Task: estimate the rev-vdW-DF2 result for a neutral Mo-on-Te antisite (site 1 of 2) in ZrMo3S6Te2 (P3m1) (36-atom cell, from the pure elements).
Answer: formation energy 3.6 eV

Task: estimate the r²SCAN+D3(BJ) result for a neutral missing rubidium atom in RbK3Au2P2 (Pm) (32-atom supercell, referenced to the pure elements).
Answer: formation energy 1.5 eV

Task: estimate the HSEsol result for MgMnAu14 (P4/mmm).
Answer: largest single-site spin moment (m_max) 4.600 μ_B

Q: What does HISS give for InZnVF6(11-20) (P312) (5.3 Å thick film)?
A: The calculated VBM–CBM gap is 4.8 eV.

Task: estimate the DFT (PBEsol) result for a neutral missing yttrium atom in MgY2ScC (P4/mmm) (30-atom supercell, referenced to the pure elements).
Answer: formation energy 3.5 eV

Q: What does PET-OMat-S (machine-learned potential) give for Ag2InGaTe4 (I-42m)?
A: The G_Hill is 14.26 GPa, the modulus of elasticity (Hill average) is 37.96 GPa, the single-crystal elastic constant C11 is 48.69 GPa, the single-crystal elastic constant C12 is 32.50 GPa, the single-crystal elastic constant C13 is 31.27 GPa and the single-crystal elastic constant C33 is 50.36 GPa.

Task: estimate the HSE06 hybrid DFT result for PbCuF4 (C2/m) (remark: doubtful: it includes the strain energy of another functional's geometry).
Answer: enthalpy of formation -2.1 eV/atom

Q: What does DFT (PBEsol) give for a tantalum-for-niobium substitution (site 1 of 2) in ZrNb2WN4 (P3m1) (site fraction 1/8)?
A: The density of states N(E) averaged over approximately EF ± 0.4 eV is 0.314 states/eV per atom.